First-principles data

[HSE06] cubic Rb2CsP [Fm-3m, No. 225] (remark: without LO-TO splitting): maximum zone-center phonon frequency (no LO-TO splitting) = 103 cm^-1
[PET-MAD-S 1.6 (machine-learned potential)] trigonal GaIn5As6 [P31m, No. 157] (remark: without LO-TO splitting): maximum zone-center phonon frequency (no LO-TO splitting) = 233 cm^-1